Simulation summary

According to r2SCAN, BiSn₃Ni₁₂ (#123) has a CIELAB lightness L* of 83, a CIE a* of 0.00, a CIELAB b* (+ yellow, − blue) of 14 and a chroma C* of 14.